Computed values

vdW-DF gives MnPtZn2 (#139) (at 3 gigapascals) a calculated E_g of 0.00 eV.
HSE06+D3 gives ordered Ga0.5Al0.5Te (#187) a calculated E_g of 1.29 eV.
HSE03 predicts that Cs2Hg2Te3 (#12) (applied [100]–[010] shear of +4.5%) has a calculated E_g of 0.71 eV.
PBEsol+DMFT predicts that PtNi8 (#139) has a calculated E_g of 0.00 eV.
PBEsol gives MnCo3Pd (#44) (biaxial ε_∥ = -2.4%, (010) plane) (remark: doubtful) a calculated E_g of 0.00 eV.
HSE06 predicts that AgZn2GaO4 (#42) has a calculated E_g of 1.62 eV.
HSEsol predicts that Sc2GaSb (#63) (uniaxial strain ∥ [001]: -3.6%, transverse dimensions constant) has a calculated E_g of 0.00 eV.
HSE03 gives MnCo2Pd9 (#123) a calculated E_g of 0.00 eV.
PBE0 predicts that HfSiO4 (#65) has a calculated E_g of 4.27 eV. As measured, HfSiO4 (amorphous) has a band gap of 6.0 eV.
HSE06 predicts that SnGaF5 (#71) has a calculated E_g of 4.27 eV.
PBEsol predicts that ordered CdAl0.5In1.5S4 (#166) has a calculated E_g of 1.43 eV.
PBEsol predicts that LaPtO4 (#2) has a calculated E_g of 0.00 eV.
r²SCAN predicts that MoTiSn2Se8 (#12) has a calculated E_g of 0.00 eV.
MN12-SX gives Cu3Te6BrCl2 (#1) (same cell size and shape as Au3Te6BrCl2) a calculated E_g of 0.00 eV.
HISS gives Ga2CS (#115) a calculated E_g of 1.45 eV.
r²SCAN predicts that W5Mo4Fe (#123) (same cell size and shape as Nb5Mo4Fe) has a calculated E_g of 0.00 eV.